DFT results

Task: estimate the PET-MAD (a learned potential) result for a Σ17(530) grain boundary in Cu, second form.
Answer: EGB 1.28 J/m^2 and GB excess volume 0.368 Å

Q: What does PET-MAD (a learned potential) give for a (21-30) grain boundary in Ru, second form?
A: The EGB is 1.61 J/m^2 and the GB excess volume is 0.207 Å.

Task: estimate the PET-MAD (a learned potential, grain ang: 20, relaxed ang: 14) result for the Mo Σ3(111) grain boundary (structure 2).
Answer: EGB 2.13 J/m^2 and GB excess volume 0.210 Å